- Hf2Cu2GeSiBiSb in I212121: r²SCAN+SOC (remark: doubtful: it includes the strain energy of another functional's geometry) energy of mixing from Hf2Cu2GeSiSb2 and Hf2Cu2GeSiBi2 in the P-4m2 structure 4.548 meV/atom